First-principles data

[r²SCAN] PbAl₇Zr₂Ba₂(0001) (P-3m1, no. 164): work function = 2.5 eV